{"compound": "near-interface V_O for SiO₂ on polar 4H-SiC faces, model 3", "system": "0.6 Å into the amorphous SiO2 from interface 2, the C face, (000-1), of 4H-SiC against SiO2, total charge 0, reaction: Si-C + H2 → Si-H + H-C", "method": "r²SCAN+rVV10", "remark": "one path at one site in one model; may include a change elsewhere in the stack; not checked against measurements", "Ea,fwd [eV]": 2.75, "reverse activation energy [eV]": 2.22, "total-energy change from initial to final state [eV]": 0.53}
{"compound": "vacant oxygen site near the boundary between (112̄0)-oriented ZnO and its amorphous Al₂O₃ overlayer", "system": "3.8 Å into the ZnO from interface 1, total charge +2, reaction: H in the O vacancy + H on a nearby anion → the vacancy + H2", "method": "HSE06", "remark": "one path at one site in one model; not checked against measurements", "Ea,fwd [eV]": 2.23, "reverse activation energy [eV]": 0.54, "total-energy change from initial to final state [eV]": 1.69}
{"compound": "DB_As (back bonds to two Ga and one In) near the interface of Al₂O₃ with (110)-oriented In₀.₅Ga₀.₅As", "system": "1.1 Å into the In0.5Ga0.5As from interface 2, the lower (110) face of In0.5Ga0.5As against Al2O3, total charge 0, reaction: As-H → bare As + H in a nearby bond", "method": "r²SCAN", "remark": "one path at one site in one model; not checked against measurements", "Ea,fwd [eV]": 0.83}
{"compound": "a Ge dangling bond (backed by three Si) near the interface of SiO2 on relaxed Si0.75Ge0.25(001)", "system": "0.5 Å into the Si0.75Ge0.25 from interface 2, total charge 0, reaction: Ge• + HF → Ge-F + H", "method": "HSE06", "remark": "one path at one site in one model; the released atom ends up bonded, not free; not checked against measurements", "Ea,fwd [eV]": 1.32}
{"compound": "a regular Si-Si bond near the interface of SiO2 on relaxed Si0.25Ge0.75(001)", "system": "0.7 Å into the Si0.25Ge0.75 from interface 2, total charge 0, reaction: Si-Si + NH3 → Si-NH2 + H-Si", "method": "RPBE", "remark": "one path at one site in one model; an end point may not be fully relaxed; the path dips below its start; not checked against measurements", "Ea,fwd [eV]": 1.76, "total-energy change from initial to final state [eV]": -0.23}
{"compound": "normal Ge-Ge bond close to the Ge(001)/GeO₂ interface in model 2", "system": "0.0 Å into the Ge from interface 1, total charge 0, reaction: Ge-Ge + HF → Ge-F + H-Ge", "method": "HISS", "remark": "one path at one site in one model; may include a change elsewhere in the stack; not checked against measurements", "Ea,fwd [eV]": 2.09}
{"compound": "O-vacancy defect close to the HfO₂-on-GaAs(001) interface (GaAs termination: Ga)", "system": "0.1 Å into the GaAs from interface 1, the upper cation-terminated (001) face of GaAs against HfO2, total charge +1, reaction: H in the O vacancy → the vacancy + H on a nearby anion", "method": "HSE06", "remark": "one path at one site in one model; not checked against measurements", "Ea,fwd [eV]": 1.51, "reverse activation energy [eV]": 1.19, "total-energy change from initial to final state [eV]": 0.32}
{"compound": "a Si dangling bond (backed by three Si) near the interface of HfSiO4 on Si(001)", "system": "0.5 Å into the Si from interface 2, the lower (001) face of Si against HfSiO4, total charge 0, reaction: Si-H + H′2 → Si-H′ + HH′", "method": "RPBE", "remark": "one path at one site in one model; the same calculation in HSE06 missed its lab check", "Ea,fwd [eV]": 2.28, "reverse activation energy [eV]": 2.34, "total-energy change from initial to final state [eV]": -0.06}